First-principles data

crystal  system  functional  remark  relaxation contribution to the O 1s chemical shift with respect to the substrate peak [eV]
hydroxylated wurtzite ZnO(0001), with 5.6 bridging OH per nm²  surface O atom (bonded to H and Zn, and to Sn of the adsorbate; donating an H bond to O; 0.5 Å above the adsorbate-free surface's top heavy atom) beside the adsorbed product of the step O-Sn(NMe2)3* + H2O → O-Sn(NMe2)2(OH)* + HNMe2 (earlier: Sn(NMe2)4 binds at O-H and loses NMe2 as HNMe2), coverage 0.92 per nm²  r2SCAN ΔSCF on r2SCAN+rVV10 geometries  its lab check passed, but had no case like this; the slab has an unscreened polarization field; the product may have lower forms  0.86